Computed values

Al4(P2S6)3 (C2); the study of doping limits (r2SCAN+rVV10, against HSE06's band edges); n-type doping limit below the conduction band minimum: 1.092 eV; lowest Fermi level attainable by p-type doping, referenced to the VBM: 0.48 eV
Ca2HfO4 (Pbam); the study of doping limits (r2SCAN, against HSE06's band edges); n-type doping limit below the conduction band minimum: 0.25 eV; lowest Fermi level attainable by p-type doping, referenced to the VBM: 1.47 eV; lesser of the p-type doping limit above EV and the n-type doping limit below EC: 0.25 eV
ZnSb2O4 (P42/mbc); the study of doping limits (r2SCAN, against HSE06's band edges); n-type doping limit below the conduction band minimum: 0.39 eV; lowest Fermi level attainable by p-type doping, referenced to the VBM: 1.36 eV
weberite-type Sm3TaO7 (C222_1); the study of doping limits (r2SCAN, against HSE06's band edges); n-type doping limit below the conduction band minimum: 0.77 eV; lowest Fermi level attainable by p-type doping, referenced to the VBM: 1.23 eV
In2Te5(II) (C2/c); the study of doping limits (r2SCAN+rVV10, against HSE06's band edges); n-type doping limit below the conduction band minimum: 0.29 eV
Ba2OTe (P4/nmm); the study of doping limits (r2SCAN, against HSE06's band edges); n-type doping limit below the conduction band minimum: -0.91 eV; lowest Fermi level attainable by p-type doping, referenced to the VBM: 0.30 eV
K2ZnGeSe4 (I-42m); the study of doping limits (r2SCAN, against HSE06's band edges); n-type doping limit below the conduction band minimum: 1.13 eV; lowest Fermi level attainable by p-type doping, referenced to the VBM: 0.31 eV; larger of the n-type and p-type doping limits: 1.13 eV
ZrMoO5 (C2/c); the study of doping limits (r2SCAN, against HSE06's band edges); n-type doping limit below the conduction band minimum: 0.81 eV; lowest Fermi level attainable by p-type doping, referenced to the VBM: 2.10 eV